| formula | space group | case | method | remark | result |
|---|---|---|---|---|---|
| an intermediate of the gas-phase ligand exchange WBr5 + AlI3 → WBr4I + AlBrI2 | - | doublet, with both the old and the new bonds | ωB97M-V//ωB97X-D3(BJ) | not checked against measurements; strong spin-orbit coupling is left out | relative enthalpy at 298 K (vs. separated reactants) -94.7 kJ mol⁻¹ |
| TaB2 (tantalum boride) | P6/mmm, No. 191 | interstitial chromium (Cr_i) diffusion | DFT (r2SCAN) | not checked against measurements; the ideal crystal is unstable in this method | activation energy for migration within the (001) plane 2.38 eV; Em (3D) 2.99 eV; solution energy at the highest saddle point, relative to bulk Cr 9.21 eV; E_int − E_min, with E_int for the true interstitial and E_min for the lowest-energy form, on a host site 1.70 eV; Em for the direct interstitial mechanism, solute never residing on a host site 0.69 eV |
| corundum (Al2O3) | - | yttrium-for-aluminum substitution adjacent to a germanium-for-aluminum substitution, ground-state structure at each charge state q | DFT (r2SCAN) | not checked against measurements | minimum eigenvalue of the elastic dipole tensor P(q = +1), electron chemical potential at the VBM (positive for a defect that expands the host) 19.5 eV; intermediate principal component of the defect elastic dipole in charge state +1, Fermi energy at the valence-band maximum, positive for a defect that expands the host 24.4 eV; elastic dipole tensor, max. principal value (q = +1, EF at VBM, > 0 for expansion) 24.4 eV |
| rhombohedral LaAlO3 | R-3c | Mg on Al's site next to N on O's site, in its lowest form at each charge | DD-r²SCAN | not checked against measurements | E(3+/2+) - E_VBM 1.66 eV |
| the reactant complex of the gas-phase abstraction Ru(Me-amd)2(CO)2 + OH → Ru(CH3NC(CH2)NCH3)(Me-amd)(CO)2 + H2O | - | doublet; Me-amd: N,N'-dimethylacetamidinate | ωB97M-V//ωB97X-D3(BJ) | not checked against measurements | relative enthalpy at 298 K (vs. separated reactants) -31.0 kJ mol⁻¹ |
| ordered Ga0.75Al0.25P | P-43m, No. 215 | interstitial tungsten, ordered alloy, chemical potentials referenced to the elemental phases | rev-vdW-DF2 with HSE06 band edges | a lower state may be missing; not checked against measurements | defect formation energy E^f for a mid-gap Fermi level 4.63 eV; q minimizing the formation energy E_f(q) at EF = Eg/2 above the VBM 0.00 e |
| monoclinic HfO2 | P21/c | Nb on Hf's site next to interstitial F, charge +1, spin 1/2, about C1 symmetry, nucleus: Nb with 7 O at 1.90 to 2.28 Å, part of the defect, 3.88 Å from the atom with the most spin | hybrid DFT (HSE06) | not checked against measurements | ⁹³Nb quadrupolar coupling constant (CQ) -74.9 MHz; quadrupole asymmetry parameter 0.42 |
| F-terminated Si(100)-(2×1) (one F per dimer atom) | - | etch step (*Si)2(*SiF)SiF + CF3(g) → (*Si)2SiF(CF3) + *SiF• (CF3• breaking the Si-Si dimer bond), cell area 1.18 nm² | r²SCAN+rVV10 | - | outward dipole moment of the cell at the TS relative to the unreacted surface 0.13 e Å; partial atomic charge (Hirshfeld) of the reacting C in the transition structure 0.25 e; dipole change Δμ per cell along the outward surface normal (adsorbed-product state minus starting surface) -0.01 e Å |
| hexagonal La2O3 | P-3m1, No. 164 | carbon-for-oxygen substitution, total magnetization (μB): 1 for q = +5, 0 for q = +4, metastable minimum for q = +4 | DFT (r2SCAN) | one charge is never the lowest (negative U); an unsure charge correction; such values missed their lab check | E_rel (q = +5, from the q = +4 geometry) 1.56 eV; Huang–Rhys S of the final charge state +5 after a vertical transition at the geometry of charge state +4 39; effective mode energy in charge state +5, one-dimensional +5/+4 configuration coordinate 37 meV; E_rel (q = +4, from the q = +5 geometry) 1.34 eV; Huang–Rhys S of the final charge state +4 after a vertical transition at the geometry of charge state +5 31; effective mode energy in charge state +4, one-dimensional +5/+4 configuration coordinate 39 meV |
| protolytic elimination of HI from Ti(CH3O)I3 + CH3OH to form Ti(CH3O)2I2 in the gas phase | - | - | ωB97M-V//ωB97X-D3(BJ) | - | κ_Eckart (highest TS, 100 °C) 1.3; κ_Eckart (highest TS, 200 °C) 1.2; κ_Eckart (highest TS, 300 °C) 1.1; κ_Eckart (highest TS, 400 °C) 1.1 |
| bare (0001)-oriented rhenium surface | - | ordered monolayer of the thiol C12H26S (R-SH → RS* + ½ H2, R = dodecyl), 5.08 molecules/nm², 1 per cell | BEEF-vdW on rev-vdW-DF2 geometries | this kind of calculation missed its lab check; such changes were mostly too negative | work function shift relative to the uncoated surface -1.65 eV |
| α-quartz SiO2(10-10) with 7.6 vicinal silanols per nm², after adsorbing 0.8 HCl per nm² | - | removal of one surface atom as H2O(g), 1.31 nm² supercell | r²SCAN+rVV10 | not checked against measurements; an upper bound | removal energy of the most easily removed site found, with surface species providing any ligands 0.92 eV |